| Crystal | System | Method | Remark | E_T,vert(+1→+2) − E_V(Al0.25Ga0.75N) [eV] | E_rel (q: +1 → +2, after the vertical transition) [eV] | ΔQ (+2/+1) [amu^½ Å] |
|---|---|---|---|---|---|---|
| an O vacancy near the interface of Al2O3 on Al0.25Ga0.75N(0001) | 3.9 Å into the amorphous Al2O3 from interface 2, the N face, (000-1), of Al0.25Ga0.75N against Al2O3, at a site bonded to 4 Al | HSE06 hybrid DFT | one site in one model; one charge is only metastable; the glass itself may hold the carrier; a lower structure may be missing; this method missed its lab check; includes rebonding | 1.90 | 2.57 | 8.4 |